Calculated properties

monoclinic V₅Se₂S₂ (C2/m, monoclinic) | HSE06 | density of states within about 0.4 eV of the Fermi energy 0.443 states/eV per atom
tetragonal Nb₅Se₄ (I4/m, tetragonal), vanadium substitutional on Nb (7-fold site), 1 out of 15 | r²SCAN | ΔE_sub 0.34 eV
monoclinic In₂GaP₂As (Cm, monoclinic) | HSE03 | computed energy gap 1.04 eV
rhombohedral ZnIn₄P₄S (R3m, rhombohedral), (11-20) facet, 8.2-Å-thick slab | GGA-PBEsol | surface energy per unit area 0.61 J/m2
L10 CoNi (P4/mmm) | GGA-PBEsol | a 2.424 Å | lattice constant c 3.534 Å | crystal density 9.404 g/cm³ | average nearest-neighbour interatomic distance 2.424 Å | min. internuclear distance 2.424 Å
monoclinic Mn₂Ag₂AsS₆ (C2/m, monoclinic), (110) facet, 15.2-Å-thick slab | GGA-PBEsol (remark: not the ground state) | E_vac − E_F 4.97 eV
monoclinic Rb₂TcBr₂I₄ (C2/m, monoclinic) | GGA-PBEsol | formation energy -0.95 eV atom⁻¹
monoclinic Mn₂Ta₂O₇ (C2/m, monoclinic), (110) facet, 10.5-Å-thick slab | GGA-PBEsol (remark: not the ground state) | ionization potential 5.39 eV
monoclinic Ta₂Co₃Cu₃ (Cm, monoclinic), (010) facet, 9.0-Å-thick slab | HISS | computed energy gap 0.00 eV
trigonal LaCuS₂ (P3m1, trigonal), (11-20) facet, 10.1-Å-thick slab | HSE06 | computed minimum direct energy gap 2.788 eV
trigonal V₂PdAgS₄ (P-3m1, trigonal), (11-20) facet, 7.8-Å-thick slab | r²SCAN (remark: doubtful) | net magnetic moment μ 0.19 μB per atom
hexagonal La₃MnAlS₇ (P6₃, hexagonal), Lu substitutional on La (Lu_La), 1 out of 6 | r²SCAN+rVV10 (remark: not the ground state) | total spin moment m_s of the cell 10 Bohr magnetons | maximum atom-resolved spin moment 4.280 Bohr magnetons
NiAs-type titanium monosulfide, (11-20) facet, 4.8-Å-thick slab | HSE06 | density of states within about 0.2 eV of the Fermi energy 0.375 states/eV per atom
tetragonal W₂Ag₂CuAl₃ (P4mm, tetragonal), neutral Cu-on-W antisite (Cu_W) (next to 4 Ag and 8 Al), 32-atom host supercell | GGA-PBEsol | density of states within about 0.4 eV of the Fermi energy 0.569 states/eV per atom
tetragonal FeBiO₄ (I4₁md, tetragonal), (110) facet, 9.7-Å-thick slab | GGA-PBEsol | ionization potential 5.59 eV
tetragonal Ir₄Ni₅ (I4/mmm, tetragonal), (100) facet, 7.8-Å-thick slab | LDA | density of states within about 0.2 eV of the Fermi energy 1.897 states/eV per atom | degree of spin polarisation around E_F -20.21 % | maximum atom-resolved spin moment 0.590 Bohr magnetons